compound, symmetry, functional, D_calc [g/cm3], energy above the convex hull of competing phases [meV per atom], cohesion energy [eV atom⁻¹], total density of states (TDOS) at E_F [per eV per atom]
UMn3B2, "P6/mmm, No. 191", r2SCAN, 9.96, 46, 4.89, 0.58